DFT results

When CsCl-type TiRu is calculated with PBEsol, the density of states within about 0.2 eV of the Fermi level is 0.263 states/eV per atom and the mean Fermi velocity is 6.892 10⁵ m/s.